Simulation summary

InGaZnO4 quenched into the amorphous state at 270 K ps⁻¹, In atom (with a share of the trapped electrons; neighbours O at 2.12, 2.17, 2.24 and 2.29 Å; nearest metal Zn at 2.60 Å; 1.85 Å from the defect) at an O vacancy (charge 0; the missing O was bonded to 2 In, 1 Ga and 1 Zn; nearest metals Zn at 1.8 Å, In at 1.9 Å, In at 2.7 Å, Ga at 3.3 Å and Ga at 3.5 Å) / HSE06 ΔSCF on r²SCAN geometries (remark: not checked against measurements; a learned potential made the glass; includes a lasting rearrangement of the glass) / In 3d XPS binding energy shift vs. the mean over In atoms in the defect-free film -0.83 eV